Simulation summary

When BaCo4InO7 (F-43m) is calculated with DFT-PBEsol, the maximum site-projected spin moment is 2.429 Bohr magnetons.

When Au2Sn3Pb (P42/mcm) is calculated with DFT-HSE06 (remark: doubtful: it includes the strain energy of another functional's geometry), the ΔH_f is -0.03 eV per atom.